Calculated properties

Q: What does DFT-r2SCAN give for the C-for-Si substitution at plane 4, site 1 (4-fold coordinated by Si) in wide sample 5 of the a-Ti₀.₅₀Si₀.₅₀-on-Si contact?
A: The volume added by the dopant is -15.5 Å³, the energy left once the dopant is taken out is -0.00068 eV and the volume change left once the dopant is taken out, in size is 0.25 Å³.

Task: estimate the PET-MAD (a learned potential) result for the Cu Σ11(332) grain boundary with C at interstitial sites 1 and 2.
Answer: segregation energy per defect -0.0927 eV, boundary energy 0.669 J/m² and excess volume 0.400 Å

Q: What does LDA (SIESTA, on a learned potential's structure, single-ζ) give for a (314̄0) ruthenium grain boundary with the atom at its small-volume site removed?
A: The specific resistance is 0.7274 fΩ m².

Task: estimate the r2SCAN (VASP, relaxed) result for the Sb-doped a-Co₀.₅₀Si₀.₅₀/Si contact (sample 2, dopant on Si site 3 in plane 3, with 4 Si neighbors).
Answer: segregation energy from the bulk -0.821 eV, shift of the electron barrier -0.587 eV and volume added by the dopant 8.10 Å³